DFT results

Calculations on Al substituting for Zn in SrAu3Zn2 in P6/mmm (1 in 12) with r²SCAN yield a substitution energy of -0.30 eV.

Calculations on Mo-site Zn (Zn_Mo) in α-molybdenum diboride in P6/mmm (1 in 8) with r²SCAN yield a substitution energy of 1.58 eV.

Calculations on Zn substituting for Ga in Sc4Rh2PtGa in R-3m (1 in 4) with r²SCAN yield a substitution energy of 0.40 eV.

Calculations on Ti substituting for Hf (next to 2 S and 4 Se) in a sheet of Hf2Zr3S7Se3 (1 in 4) with PET-OMat-S (machine-learned potential) yield a substitution energy of 0.88 eV.

With r²SCAN, we obtain for Y-site Ca (Ca_Y) in barium yttrium tantalate in I4/m (1 in 4) a substitution energy of 4.19 eV.

With SevenNet-l3i5 (machine-learned potential), we obtain for La substituting for Ba in BaZn5 in Cmcm (1 in 4) a substitution energy of -0.28 eV.

With HSE06, we obtain for Nb substituting for Al (next to 8 Al and 4 Ti) in TiAl2 in I41/amd (1 in 16) (remark: doubtful: it includes the strain energy of another functional's geometry) a substitution energy of 0.65 eV.

Calculations on O-site Cl (Cl_O) in BaCu2O4 in I4_1/a (1 in 16) with MS0 (remark: doubtful: it includes the strain energy of another functional's geometry) yield a substitution energy of 1.22 eV.

Calculations on Hg-site Zn (Zn_Hg) in stannite Cu2HgGeTe4 in I-42m (1 in 4) with PET-OMat-S+D3(BJ) (machine-learned potential) yield a substitution energy of -0.46 eV.

Calculations on Sn-site Bi (Bi_Sn) in SrSn2 in P-3m1 (1 in 18) with PBEsol yield a substitution energy of 0.51 eV.

Calculations on Cd-site Pb (Pb_Cd) in cadmium carbodiimide in R-3m (1 in 13) with r2SCAN+rVV10 yield a substitution energy of 0.63 eV.

Calculations on Te-site Se (Se_Te) (next to 4 Ba and 2 La) in BaLaTe2 in P4/mmm (1 in 16) with PET-MAD-S 1.6 (machine-learned potential) yield a substitution energy of -0.61 eV.

Calculations on Zn-site Au (Au_Zn) (site 1 of 2) in MgZn2Te3 in P2_1 (1 in 8) with LDA (remark: doubtful: it includes the strain energy of another functional's geometry) yield a substitution energy of 1.79 eV.

With r²SCAN, we obtain for Cd substituting for Al (site 5 of 5) in TiNiAl5 in R3m (1 in 20) a substitution energy of 0.92 eV.

With r²SCAN, we obtain for Sn-site Pb (Pb_Sn) in Cs2ZnSnTe4 in I-42m (1 in 4) a substitution energy of 0.54 eV.

With HSE06, we obtain for N-site Br (Br_N) in pyrite-type palladium dinitride in Pa-3 (1 in 32) (remark: doubtful: it includes the strain energy of another functional's geometry) a substitution energy of 1.92 eV.

With r²SCAN, we obtain for Ti-site Mn (Mn_Ti) in TiNb6Ga in Amm2 (1 in 4) a substitution energy of 0.95 eV.

Calculations on O-site Br (Br_O) (4-fold site) in γ-Ba4Ta2O9 in P6_3/m (1 in 18) with PBEsol yield a substitution energy of 3.17 eV.

With MACE-MPA-0 (machine-learned potential), we obtain for I substituting for S in CuHfNS in R-3m (1 in 8) a substitution energy of 1.33 eV.

With PET-OMat-S (machine-learned potential), we obtain for As-site Se (Se_As) in chromium diarsenide in Pnn2 (1 in 24) a substitution energy of -0.29 eV.

With HSE06, we obtain for Cd-site Bi (Bi_Cd) (next to 3 S and 1 Se) in MgCd3S3Se in P1 (1 in 12) a substitution energy of 2.53 eV.

Calculations on Se-site Te (Te_Se) (site 2 of 3) in Pb7S4Se3 in P1 (1 in 6) with PBEsol yield a substitution energy of 0.72 eV.

With r2SCAN-L, we obtain for Ge substituting for As in Ag2ZnAsS4 in I-4 (1 in 4) (remark: doubtful: it includes the strain energy of another functional's geometry) a substitution energy of -1.79 eV.

Calculations on Pd-site Au (Au_Pd) in YPdGe2 in C2/m (1 in 8) with LDA (remark: doubtful: it includes the strain energy of another functional's geometry) yield a substitution energy of 1.00 eV.